Simulation summary

1. olivine magnesium orthosilicate, [100] axis strained by -4.5%, remaining dimensions unchanged: GGA-PBEsol average nearest-neighbor distance ⟨dNN⟩ 1.747 angstrom, shortest center-to-vertex distance in the Mg coordination polyhedron 1.983 angstrom, maximum distance from Mg to its first-shell neighbors 2.180 angstrom
2. BaCaHf2O6 (P4/mmm), cell parameters taken from BaSrHf2O6: GGA-PBEsol average nearest-neighbor distance ⟨dNN⟩ 2.219 angstrom, mean Ca-site bond distance (CN = 12) 2.877 angstrom